Task: estimate the r2SCAN result for Ca3ScSe4 (Cmmm, No. 65).
Answer: resistivity × MFP, worst axis 34.1 ×10⁻¹⁶ Ω m² and spin polarization of the current 3 %

Q: What does r2SCAN give for Ta3VMo2 (P4/mmm)?
A: The Fermi-level density of states is 0.82 per eV per atom.

Q: What does r²SCAN+rVV10 shifted to the HSE06 gap give for CsLiSnCl6 (P312, No. 149)?
A: The static refractive index n(0) is 1.66, the high-frequency relative permittivity is 2.77, the 589 nm refractive index is 1.69, the long-wavelength Δn is 0.000, the birefringence Δn at 589 nm is 0.002 and the Abbe number is 35.

Task: estimate the r2SCAN result for Co5RhIr4 (P-1, No. 2).
Answer: compression modulus 252 GPa

Q: What does r²SCAN+rVV10 give for EuSnI4 (P2/m, No. 10)?
A: The formation energy from the elements is -1.18 eV/atom.

Task: estimate the r2SCAN result for ordered Cs0.5Rb0.5VO3 (C2/c, No. 15).
Answer: mean atomic volume 19.7 A^3/atom

Task: estimate the r2SCAN result for MgGa6 (P4/nbm, No. 125).
Answer: mean atomic volume 18.7 A^3/atom

Q: What does r2SCAN give for YAgSn (P63mc, No. 186)?
A: The reflectance at 450 nm is 47 %, the reflectance at 550 nm is 56 %, the reflectance at 633 nm is 59 % and the reflectance at 650 nm is 58 %.